Simulation summary

K2AgAs3Se6 in P21/c; r²SCAN+rVV10 with HSE06 band edges (remark: only lower bounds); p type limit above valence band -0.04 eV; n type limit below conduction band 0.67 eV
BaHgSe2 in #26; r²SCAN+rVV10 with HSE06 band edges; p type limit above valence band 0.04 eV; n type limit below conduction band 0.00 eV
AlSnSbO6 in P-31c; r²SCAN with HSE06 band edges; p type limit above valence band 2.04 eV; n type limit below conduction band -0.37 eV
Cd4SeS3 in #160; r²SCAN+rVV10 with HSE06 band edges; p type limit above valence band -0.21 eV; n type limit below conduction band -0.77 eV
BaAg2SnSe4 in #23; r²SCAN+rVV10 with HSE06 band edges; p type limit above valence band -0.99 eV; n type limit below conduction band 0.62 eV
InGeSe in #166; r²SCAN+rVV10 with HSE06 band edges; p type limit above valence band -0.54 eV; n type limit below conduction band -0.66 eV
Mg3ZnO4 in #221; r²SCAN with HSE06 band edges; p type limit above valence band -0.25 eV; n type limit below conduction band 0.79 eV
silver metaphosphate in #14; r²SCAN with HSE06 band edges (remark: only lower bounds); p type limit above valence band 0.14 eV; n type limit below conduction band 1.57 eV